At the DFT (r2SCAN) level, TaAl3 (I4/mmm) (D022 structure, under a constant hydrostatic pressure of 4 GPa, in tension along [001], other stresses relaxed, stress and strain counted from the hydrostatic state) shows a minimum phonon frequency over q-points commensurate with a small supercell at a tensile strain of 15% (excluding acoustic modes at Γ, imaginary given as negative) of 1.19 THz.